{"compound": "the gas-phase ligand exchange W((CH3)3CN)2(N(CH3)2)2 + BH3 → WH((CH3)3CN)2(N(CH3)2) + BH2N(CH3)2", "method": "PW6B95-D3(BJ)//ωB97X-D3(BJ)", "remark": "not checked against measurements", "molar reaction enthalpy ΔrH at T = 298 K [kJ mol⁻¹]": -107.3}
{"compound": "abstraction Pt(CH3)2(CO)2(g) + NH2(g) → Pt(CH2)(CH3)(CO)2(g) + NH3(g)", "method": "CCSD(T)//ωB97X-D3(BJ)", "remark": "the same calculation in ωB97M-V missed its lab check on transition metals' reaction enthalpies", "molar reaction enthalpy ΔrH at T = 298 K [kJ mol⁻¹]": -39.7}
{"compound": "the gas-phase protolysis BCl(CH3)2 + HCl → BCl2CH3 + CH4", "method": "PW6B95-D3(BJ)//ωB97X-D3(BJ)", "molar reaction enthalpy ΔrH at T = 298 K [kJ mol⁻¹]": -81.7}
{"compound": "reaction of ScBr3 with SiHCl3 to form Sc(SiCl3)Br2 and HBr in the gas phase", "method": "CCSD(T)//ωB97X-D3(BJ)", "remark": "not checked against measurements; an atom bridges the metal and another atom in the product", "molar reaction enthalpy ΔrH at T = 298 K [kJ mol⁻¹]": 148.4}
{"compound": "gas-phase protolysis Hf(N(CH3)2)3Cp + N2H4 → Hf(N(CH3)2)3(NH2NH) + CpH", "method": "PW6B95-D3(BJ)//ωB97X-D3(BJ)", "remark": "the same calculation in ωB97M-V missed its lab check on transition metals' reaction enthalpies", "molar reaction enthalpy ΔrH at T = 298 K [kJ mol⁻¹]": 63.3}
{"compound": "protonolysis reaction MoI4(g) + CH3OH(g) → Mo(CH3O)I3(g) + HI(g)", "method": "ωB97M-V//ωB97X-D3(BJ)", "remark": "this method missed its lab check on transition metals' reaction enthalpies", "molar reaction enthalpy ΔrH at T = 298 K [kJ mol⁻¹]": 12.4, "Gibbs free energy change for the reaction at 100 °C and 1 bar [kJ mol⁻¹]": 6.7, "Gibbs free energy change for the reaction at 200 °C and 1 bar [kJ mol⁻¹]": 5.3, "Gibbs free energy change for the reaction at 300 °C and 1 bar [kJ mol⁻¹]": 3.8, "Gibbs free energy change for the reaction at 400 °C and 1 bar [kJ mol⁻¹]": 2.2}
{"compound": "reaction of VCl4 with Si2Cl6 to form V(SiCl3)Cl3 and SiCl4 in the gas phase", "method": "ωB97M-V//ωB97X-D3(BJ)", "remark": "not checked against measurements", "molar reaction enthalpy ΔrH at T = 298 K [kJ mol⁻¹]": -1.6, "Gibbs free energy change for the reaction at 100 °C and 1 bar [kJ mol⁻¹]": -2.8, "Gibbs free energy change for the reaction at 200 °C and 1 bar [kJ mol⁻¹]": -2.8, "Gibbs free energy change for the reaction at 300 °C and 1 bar [kJ mol⁻¹]": -2.9, "Gibbs free energy change for the reaction at 400 °C and 1 bar [kJ mol⁻¹]": -2.9}
{"compound": "the gas-phase protolysis Hf(N(CH3)2)4 + N2H4 → Hf(N(CH3)2)3(NH2NH) + HN(CH3)2", "method": "ωB97M-V//ωB97X-D3(BJ)", "remark": "this method missed its lab check on transition metals' reaction enthalpies", "molar reaction enthalpy ΔrH at T = 298 K [kJ mol⁻¹]": -29.1, "Gibbs free energy change for the reaction at 100 °C and 1 bar [kJ mol⁻¹]": -32.7, "Gibbs free energy change for the reaction at 200 °C and 1 bar [kJ mol⁻¹]": -34.5, "Gibbs free energy change for the reaction at 300 °C and 1 bar [kJ mol⁻¹]": -36.4, "Gibbs free energy change for the reaction at 400 °C and 1 bar [kJ mol⁻¹]": -38.5}
{"compound": "vapor-phase ligand metathesis of RuF5 with GeH4 giving RuHF4 and GeH3F", "method": "ωB97M-V//ωB97X-D3(BJ)", "remark": "not checked against measurements", "molar reaction enthalpy ΔrH at T = 298 K [kJ mol⁻¹]": -147.9, "Gibbs free energy change for the reaction at 100 °C and 1 bar [kJ mol⁻¹]": -154.1, "Gibbs free energy change for the reaction at 200 °C and 1 bar [kJ mol⁻¹]": -155.7, "Gibbs free energy change for the reaction at 300 °C and 1 bar [kJ mol⁻¹]": -157.3, "Gibbs free energy change for the reaction at 400 °C and 1 bar [kJ mol⁻¹]": -158.8}
{"compound": "the gas-phase protolysis ZrCl4 + CH3C(O)OH → Zr(CH3C(O)O)Cl3 + HCl", "method": "PBE0-D3(BJ)//ωB97X-D3(BJ)", "remark": "the same calculation in ωB97M-V missed its lab check on transition metals' reaction enthalpies", "molar reaction enthalpy ΔrH at T = 298 K [kJ mol⁻¹]": -7.0}
{"compound": "vapor-phase ligand metathesis of Co(CH2CHCH2)(CO)3 with BCl3 giving CoCl(CO)3 and BCl2CH2CHCH2", "method": "ωB97M-V//ωB97X-D3(BJ)", "remark": "not checked against measurements", "molar reaction enthalpy ΔrH at T = 298 K [kJ mol⁻¹]": -24.2, "Gibbs free energy change for the reaction at 100 °C and 1 bar [kJ mol⁻¹]": -49.3, "Gibbs free energy change for the reaction at 200 °C and 1 bar [kJ mol⁻¹]": -55.1, "Gibbs free energy change for the reaction at 300 °C and 1 bar [kJ mol⁻¹]": -60.8, "Gibbs free energy change for the reaction at 400 °C and 1 bar [kJ mol⁻¹]": -66.4}
{"compound": "protonolysis reaction GaF3(g) + CH3SH(g) → Ga(CH3S)F2(g) + HF(g)", "method": "PW6B95-D3(BJ)//ωB97X-D3(BJ)", "molar reaction enthalpy ΔrH at T = 298 K [kJ mol⁻¹]": -19.2}
{"compound": "TaBr5 + GeH2 → Ta(GeH2Br)Br4 (insertion, gas phase)", "method": "r2SCAN-D4//ωB97X-D3(BJ)", "remark": "the same calculation in ωB97M-V missed its lab check on transition metals' reaction enthalpies; the bond is only partly broken in the product", "molar reaction enthalpy ΔrH at T = 298 K [kJ mol⁻¹]": -166.9}
{"compound": "SiHCl3 + GeH2 → GeH3SiCl3 (insertion, gas phase)", "method": "PBE0-D3(BJ)//ωB97X-D3(BJ)", "molar reaction enthalpy ΔrH at T = 298 K [kJ mol⁻¹]": -191.5}
{"compound": "abstraction reaction RuH2(PF3)4 + Cl → RuH(PF3)4 + HCl in the gas phase", "method": "PW6B95-D3(BJ)//ωB97X-D3(BJ)", "remark": "the same calculation in ωB97M-V missed its lab check on transition metals' reaction enthalpies", "molar reaction enthalpy ΔrH at T = 298 K [kJ mol⁻¹]": -117.6}
{"compound": "protonolysis reaction Si(CH3)4(g) + N2H4(g) → Si(CH3)3(NHNH2)(g) + CH4(g)", "method": "r2SCAN-D4//ωB97X-D3(BJ)", "molar reaction enthalpy ΔrH at T = 298 K [kJ mol⁻¹]": -62.1}
{"compound": "vapor-phase ligand metathesis of SiH2ICH2CH3 with Zn(C2H5)2 giving SiH2(CH2CH3)2 and Zn(C2H5)I", "method": "ωB97M-V//ωB97X-D3(BJ)", "remark": "not checked against measurements", "molar reaction enthalpy ΔrH at T = 298 K [kJ mol⁻¹]": -99.0, "Gibbs free energy change for the reaction at 100 °C and 1 bar [kJ mol⁻¹]": -92.3, "Gibbs free energy change for the reaction at 200 °C and 1 bar [kJ mol⁻¹]": -90.6, "Gibbs free energy change for the reaction at 300 °C and 1 bar [kJ mol⁻¹]": -88.8, "Gibbs free energy change for the reaction at 400 °C and 1 bar [kJ mol⁻¹]": -87.0}
{"compound": "vapor-phase ligand metathesis of SnH3Cl with SiH4 giving SnH4 and SiH3Cl", "method": "PBE0-D3(BJ)//ωB97X-D3(BJ)", "remark": "not checked against measurements", "molar reaction enthalpy ΔrH at T = 298 K [kJ mol⁻¹]": -3.0}
{"compound": "protonolysis reaction YCl3(g) + HCOOH(g) → Y(HCOO)Cl2(g) + HCl(g)", "method": "PW6B95-D3(BJ)//ωB97X-D3(BJ)", "remark": "the same calculation in ωB97M-V missed its lab check on transition metals' reaction enthalpies", "molar reaction enthalpy ΔrH at T = 298 K [kJ mol⁻¹]": -49.0}
{"compound": "vapor-phase ligand metathesis of Hf(CH3O)(CH3)3 with Al(CH3)3 giving Hf(CH3)4 and Al(CH3O)(CH3)2", "method": "PW6B95-D3(BJ)//ωB97X-D3(BJ)", "remark": "not checked against measurements", "molar reaction enthalpy ΔrH at T = 298 K [kJ mol⁻¹]": 53.1}
{"compound": "the gas-phase protolysis SiH(CH3)3 + HBr → SiHBr(CH3)2 + CH4", "method": "PW6B95-D3(BJ)//ωB97X-D3(BJ)", "molar reaction enthalpy ΔrH at T = 298 K [kJ mol⁻¹]": -108.1}
{"compound": "the gas-phase ligand exchange In(C2H5)Cl2 + Zn(C2H5)2 → In(C2H5)2Cl + Zn(C2H5)Cl", "method": "r2SCAN-D4//ωB97X-D3(BJ)", "remark": "not checked against measurements", "molar reaction enthalpy ΔrH at T = 298 K [kJ mol⁻¹]": -33.4}
{"compound": "vapor-phase ligand metathesis of Ti(CH3)Cl3 with AlI3 giving Ti(CH3)Cl2I and AlClI2", "method": "r2SCAN-D4//ωB97X-D3(BJ)", "remark": "not checked against measurements", "molar reaction enthalpy ΔrH at T = 298 K [kJ mol⁻¹]": 2.2}
{"compound": "gas-phase ligand exchange AlH(CH3)2 + Si(CH3)3(N(CH3)2) → Al(N(CH3)2)(CH3)2 + SiH(CH3)3", "method": "PBE0-D3(BJ)//ωB97X-D3(BJ)", "remark": "not checked against measurements", "molar reaction enthalpy ΔrH at T = 298 K [kJ mol⁻¹]": -40.4}